Computed values

crystal; symmetry; case; method; remark; result
H* on Si-terminated IrSi(011) (b < a < c) pre-covered with 2.5 Cl nm⁻²; -; A = 1.57 nm²; rev-vdW-DF2; -; "net Bader charge on the adsorbate -0.04 e; work function change on adsorption -0.03 eV; highest harmonic wavenumber of the adsorbate 2105 cm-1"
4H-SiC; -; F interstitial adjacent to antisite Si on the C sublattice, quasi-cubic (k) C site, total magnetic moment 1 μB for q = +2 and 0 μB for q = +1, metastable configuration for q = +1; r2SCAN; "one charge is never the lowest (negative U); one charge would lose its carrier to a band; this method missed its lab check"; "transition level above valence band (+2/+1) 0.00 eV; transition level below conduction band (+2/+1) 2.61 eV"
a-InGaZnO4 cooled at a rate of 270 × 10¹² K/s; -; O atom (neighbours Ga at 1.87 Å (which has 4 O), Zn at 1.95 Å (4 O), Zn at 2.01 Å (5 O), Zn at 2.43 Å (5 O)), melt-quench model no. 6, without defects, 1 eV smearing, energy calibration from the experimental ZnO peak position; LAK with a full core hole on r2SCAN geometries; "such values missed their lab check; a learned potential made the glass"; "onset of the O K-edge absorption (where the cross-section reaches 0.25 Mb) 532.15 eV; centroid of the O K-edge absorption (over 528 to 548 eV) 538.35 eV; peak energy of the O K-edge absorption (1st of 2 peaks) 534.8 eV; peak energy of the O K-edge absorption (2nd of 2 peaks) 541.4 eV"
amorphous SiO2 surface carrying 4.1 × 10¹⁴ OH/cm²; -; "band of the C-C stretch of CH3 bonded to C (mixed with the rock of CH3 bonded to C; the higher in wavenumber of 2 such; 2 modes per cell) at the reacting site after the step O-H* + SiMe3(NEt2) → O-SiMe2(NEt2)* + CH4, simulation cell of 1.5 nm²"; PBEsol; "not checked against measurements; one small patch, and a learned potential made the glass; the product may have lower forms; rough, from few k-points"; infrared intensity (per cell, summed over both in-plane directions) 72 km/mol
gas-phase reaction NbF5(PH3) → NbF5 + PH3; -; -; a collision-limit estimate on ωB97M-V//PBE0-D3(BJ); not checked against measurements; "log10 of an upper bound on the high-pressure rate constant in s⁻¹ (200 °C) 11.7; log10 of an upper bound on the high-pressure rate constant in s⁻¹ (300 °C) 12.6"
an O vacancy in amorphous In-Sn-Zn oxide (In:Sn:Zn = 3:1:2); -; -; DD-PBE0; "a learned potential made the glass; not checked against measurements"; standard deviation over sites of the lowest single-hop barrier (charge +2, the vacancy moves) 0.33 eV
CH3C adsorbed on the Al/Cu-terminated (101) surface of θ-CuAl2; -; -; rev-vdW-DF2; -; "shortest bond from adsorbate C to surface Cu 1.96 Å; shortest bond from adsorbate C to surface Al 1.96 Å; C-C bond length within the adsorbate 1.51 Å; C-H bond length within the adsorbate 1.10 Å"
Nb2O5 in the amorphous state; -; reaction Nb-O + CH3OH → Nb-OCH3 + H-O of one molecule with one Nb-O bond, one bond chosen as representative, 2.15 Å long, coordination 6 O at the attacked Nb and 3 Nb at the leaving O, angles to the bond at that O 118° and 131°; PBE0-D3(BJ) on r2SCAN+rVV10 geometries; "barely checked against measurements; a learned potential made the glass; other bonds change too; probably about 0.2 eV too low, to judge by coupled cluster on molecules; the search is unsure in glasses with a metal; includes the molecule's move from another atom, where it may react more easily; the attacked bond doesn't fully break"; activation barrier (from the molecule's lowest state beside the bond) 1.42 eV
GaN; P6_3mc, no. 186; primary knock-on nitrogen atom, B4 (wurtzite) structure, knock-on atom with 4 bonds to Ga, 192-atom box at 0 K, knock-on direction [0.45 -1 0.55 0.56], 32° from aiming at a first neighbour, Ga atom at forward distance 1.6 Å and lateral offset 1.0 Å, one simulation with 15.7 eV initial kinetic energy; r2SCAN molecular dynamics; -; "distance of the struck atom from its site (at 2.29 fs) 0.33 Å; distance of the struck atom from its site (at 3.83 fs) 0.54 Å; distance of the struck atom from its site (at 5.4 fs) 0.73 Å; distance of the struck atom from its site (at 8.04 fs) 0.97 Å; distance of the struck atom from its site (at 11.37 fs) 1.19 Å; distance of the struck atom from its site (at 17.4 fs) 1.54 Å"
fully H-terminated diamond(111) (1 ML, one H per top-layer C); -; etch step (*C)3CH + HF(g) → (*C)3CF + H2(g) (HF replacing H), in-plane cell area of 0.88 nm²; r2SCAN+rVV10; this method missed its lab check on barriers; "activation barrier (from the adsorbed state) 3.48 eV; transition-state energy (relative to the separated reactants) 3.35 eV; reverse barrier (from the adsorbed products) 2.78 eV; overall barrier (largest rise from any state to a later one, desorption included) 3.48 eV"
tetragonal (P42/nmc) Hf0.5Zr0.5O2 with Ba on 6.25% of the cation sites and compensating vacancies on 3.12% of the O sites; -; clamped to the polar phase's (111) plane at 0% biaxial strain, in its own lowest orientation, one quasi-random Hf15Zr15Ba2O62 cell; r2SCAN+rVV10; "not checked against measurements; the tetragonal cell is distorted, and is tetragonal only on average"; mean optical permittivity 4.83
Mo at the Σ3 (111)[1-10] symmetric tilt grain boundary in fcc Rh; -; most stable site, one solute atom per 0.75 nm²; r2SCAN; -; "shortest Mo-Rh distance from the solute 2.66 Å; Bader charge of the Mo solute 1.08 e; Voronoi volume of the Mo solute 13.5 Å³"
SiF3-N(SiH3)2 + H3O⁺ acid hydrolysis reaction in water (Si–N cleavage, silicon nitride cluster model); -; 4 additional explicit H₂O, etchant at 1 mol L⁻¹, associative reaction path; ωB97M-V/SMD//B3LYP-D4; "this method missed its lab check; probably too high, as the hydronium must stay beside the bond"; Gibbs energy of the product complex relative to the separated reactants (25 °C) -8.3 kJ/mol
V_Si near the interface of SiO2 on the 4H polytype of SiC, (1-100) face; -; 3-C, 1-O bonded site in 4H-SiC, 0.2 Å from interface 2; HSE06; one site in one model; "net spin moment (charge state -3) 1 μB; shortest distance across the vacancy, C-C (charge state -3) 3.29 Å; largest Hirshfeld spin of one atom, on C (charge state -3) 0.54 μB"
a bilayer of WSiGeN4 (N-Si-N-W-N-Ge-N from the bottom) on WSi2N4 with its upper layer shifted 5/6 of the cell's long diagonal from AbBcBbA AbBcBbA stacking; -; sites lettered from the bottom, anions in capitals, strained to a common lattice, AbBcBbA BcCaCcB is at 1/3; r2SCAN+rVV10; not checked against measurements; "energy relative to AbBcBbA BcCaCcB stacking 40.42 meV per unit cell; interlayer spacing between the facing atomic planes 3.271 Å; electrostatic potential step (vacuum above minus below) -581.8 mV"
a-In–Ga–Zn–O with cation ratio In:Ga:Zn = 3:2:1; -; "O atom (bonded to 1 In and 2 Ga; 2.93 Å from the defect) at interstitial H (charge +1; as a hydroxyl; nearest metals Ga at 2.5 Å, In at 2.6 Å, In at 2.8 Å, In at 3.1 Å and In at 3.3 Å)"; LAK on r2SCAN geometries; "such values missed their lab check; a learned potential made the glass"; quadrupole coupling C_Q of ¹⁷O 3.40 MHz